Calculated properties

Task: estimate the r²SCAN result for a neutral Al vacancy in W2AlB2 [I-4m2].
Answer: vacancy-induced change in total magnetic moment 0.00 Bohr magnetons

Task: estimate the r²SCAN result for a neutral vacancy on the oxygen sublattice (V_O) in orthorhombic Bi3PtGe2O11 [No. 48].
Answer: vacancy-induced change in total magnetic moment 0.00 Bohr magnetons

Task: estimate the r²SCAN result for a neutral vacancy on the strontium sublattice (V_Sr) in tetragonal SrAgSn3 [No. 107].
Answer: vacancy-induced change in total magnetic moment 0.00 Bohr magnetons